Task: estimate the DFT-r2SCAN result for Co3Pt6Cu2Ni in C2/m.
Answer: density of states within about 0.4 eV of the Fermi level 0.781 states/eV per atom, spin polarisation near the Fermi level -54.60 %, highest zone-centre vibration of the computed cell 251.5 cm⁻¹, largest spin moment on one atom 2.159 μB and energy of mixing from CoPt2Cu and CoPt2Ni in the R-3m structure 9.555 meV/atom

Q: What does HLE17 give for Ag2MnGeS4 in I-4?
A: The calculated band gap is 2.07 eV.